Simulation summary

We ran HSE06 on r2SCAN+rVV10 geometries on 2L Al₂Se₃ (α-In₂Se₃ type, fourfold sides outward, AbBcA BaCcB) (sites lettered from the bottom, anions in capitals) (remark: not checked against measurements) and found that its theoretical band gap E_g is 2.33 eV.